Simulation summary

Compound, Symmetry, System, Functional, Remark, Result
Ce4PuO10, I4/mmm, -, DFT (r2SCAN), -, spontaneous magnetization 0.23 T
Ba2ZnN2, I4/mmm, "O on N's site, in the growth that favours it most", r2SCAN with HSE06 band edges, further charges may be stable, formation energy E_f of the defect with charge +1 for a Fermi level at the top of the valence band -0.36 eV